{"compound": "tetragonal TiAl(101)/cubic BeS(110) interface", "method": "r2SCAN+rVV10", "closest atomic contact across the interface [angstrom]": 2.42, "interfacial dipole [eV]": 0.23}
{"compound": "bcc Nb(100)/enargite-type Cu3PSe4(110) interface", "method": "r2SCAN+rVV10", "closest atomic contact across the interface [angstrom]": 2.45, "interfacial dipole [eV]": -1.10}